Computed values

## BrC₂ILa₂N₄ [Pm]
DFT-PBEsol results
bulk modulus K: 76 GPa

## BaCdCuAs2 [I-4m2]
WC results
density of states within about 0.2 eV of the Fermi energy: 0.421 states/eV per atom